TiTaSi4 (F222); r²SCAN; formation energy -0.49 eV per atom
Al2AsN(010) (Cm), film thickness 7.1 Å; PBEsol; surface energy 0.56 J/m²
Hg2Zn3S5(11-20) (R3m), film thickness 7.8 Å; HSEsol; computed band gap 2.40 eV
Cd2MgHgS2Te2 (Cm); r²SCAN; volume 29.6 Å³ per atom